{"formula": "monoclinic Sr2In3Bi2", "sg": "C2/m, monoclinic", "xc": "DFT-r2SCAN", "lattice parameter a [angstrom]": 11.82, "b lattice parameter [angstrom]": 5.284, "c [angstrom]": 7.443, "mass density [g/cm3]": 6.882, "mean nearest-neighbor separation [angstrom]": 3.144, "β angle of the conventional unit cell [°]": 103.3}
{"formula": "tetragonal Ti5WCo4", "sg": "P4/mmm, tetragonal", "xc": "DFT-r2SCAN", "lattice parameter a [angstrom]": 3.030, "c [angstrom]": 14.72, "mass density [g/cm3]": 8.100, "mean nearest-neighbor separation [angstrom]": 2.581, "shortest interatomic distance [angstrom]": 2.539}
{"formula": "hexagonal Y5Si3", "sg": "P63/mcm, hexagonal", "case": "Na_Si, substituted fraction x = 1/12", "xc": "DFT-r2SCAN", "lattice parameter a [angstrom]": 8.511, "c [angstrom]": 6.393, "average of the 11 shortest interatomic distances from the doping site [angstrom]": 3.300, "volumetric strain based on volume per atom [%]": 1.618}
{"formula": "monoclinic Hf2Ti2N3", "sg": "C2/m, monoclinic", "xc": "DFT-r2SCAN", "lattice parameter a [angstrom]": 10.55, "b lattice parameter [angstrom]": 3.137, "c [angstrom]": 5.269, "mass density [g/cm3]": 9.777, "mean nearest-neighbor separation [angstrom]": 2.116, "β angle of the conventional unit cell [°]": 105.5}
{"formula": "tetragonal TiPd4", "sg": "I4/m, tetragonal", "xc": "DFT-r2SCAN", "lattice parameter a [angstrom]": 6.226, "c [angstrom]": 3.846, "mass density [g/cm3]": 10.55, "mean nearest-neighbor separation [angstrom]": 2.737, "shortest interatomic distance [angstrom]": 2.737}
{"formula": "triclinic K2MgH4Cr2O10", "sg": "P-1, triclinic", "xc": "DFT-HSE06", "lattice parameter a [angstrom]": 5.682, "b lattice parameter [angstrom]": 6.471, "c [angstrom]": 7.631}
{"formula": "monoclinic ordered Si0.5Sn0.5", "sg": "Cm, monoclinic", "xc": "DFT-r2SCAN", "lattice parameter a [angstrom]": 7.365, "b lattice parameter [angstrom]": 4.254, "c [angstrom]": 17.50}
{"formula": "tetragonal Li2MnSnSe4", "sg": "I-4, tetragonal", "case": "Cr_Mn, substituted fraction x = 1/4", "xc": "DFT-r2SCAN", "lattice parameter a [angstrom]": 6.027, "c [angstrom]": 11.23, "average of the 4 shortest interatomic distances from the doping site [angstrom]": 2.508, "volumetric strain based on volume per atom [%]": -0.171}
{"formula": "tetragonal DyNiSb2", "sg": "P4/nmm, tetragonal", "xc": "DFT-PBEsol", "lattice parameter a [angstrom]": 4.300, "c [angstrom]": 9.243}
{"formula": "Na2Ga2GeS6", "sg": "Fdd2", "case": "Pb substituting for Ge, 1 in 4", "xc": "DFT-HSE06", "lattice parameter a [angstrom]": 12.62, "b lattice parameter [angstrom]": 23.11, "c [angstrom]": 7.414, "average of the 4 shortest interatomic distances from the doping site [angstrom]": 2.476, "volumetric strain based on volume per atom [%]": 1.824}
{"formula": "monoclinic Ca2VMnO7", "sg": "Cm, monoclinic", "xc": "DFT-HSE06", "lattice parameter a [angstrom]": 7.183, "b lattice parameter [angstrom]": 9.307, "c [angstrom]": 4.909}
{"formula": "tetragonal La2Pd3CuAl4", "sg": "P-4m2, tetragonal", "case": "Li_Pd (4-fold site), substituted fraction x = 1/12", "xc": "DFT-r2SCAN", "lattice parameter a [angstrom]": 4.406, "c [angstrom]": 10.11, "average of the 4 shortest interatomic distances from the doping site [angstrom]": 2.605, "volumetric strain based on volume per atom [%]": 0.465}